Simulation summary

Cd2Zn3STe4 (Cm, #8), neutral S vacancy, 40-atom supercell, elemental reference states by r2SCAN → energy of formation 2.50 eV
Si6CSn4Ge (P1) by HSE06 → average DOS within approximately ±0.4 eV of the Fermi level 0.025 states/eV per atom